We ran PBEsol on a Br$_{O}$ center in MgO (magnesium oxide) (charge state +1) and found that its distance from Br to Mg (the 6 nearest Mg) is 2.33 Å and its stretching force constant between Br and Mg (the 6 nearest Mg) is 8.3 eV/Å².